Computed values

* Al1 Ga4 In3 P8 (No. 6): HSE06+D3(BJ)-ATM computed min. direct gap 1.871 eV
* Re2Pb (I4/mmm): GGA-PBEsol D(E) averaged from about 0.2 eV below to about 0.2 eV above EF 0.692 states/eV per atom, mean Fermi velocity ⟨vF⟩ 4.535 10⁵ m/s
* Ni2Cu3Al2 (R3m), -1% biaxial strain in the (0001) plane: GGA-PBEsol (remark: doubtful) mean in-plane stress σ∥ (positive = tensile) -3.180 GPa
* Ni1 Si2 Zr1 (No. 123): WC ΔEf -0.5 eV atom⁻¹
* C1 Mo1 Si1 Ti1 (No. 160): GGA-PBEsol mean atomic volume 13 Å3/atom
* double perovskite strontium copper tellurate: GGA-PBEsol computed E_gap 0.3 eV
* ordered ZnS₀.₂₅Se₀.₇₅ (No. 9): r2SCAN meta-GGA relative energy vs. the Cm ordering with 42% heteroatomic pairs -0.018 meV atom⁻¹
* Au2 Pb1 (No. 227), biaxially strained by +1% in the (001) plane: PET-OMat-S (machine-learned potential) strain energy per atom 0.164 meV atom⁻¹, mean in-plane stress σ∥ (positive = tensile) 0.113 GPa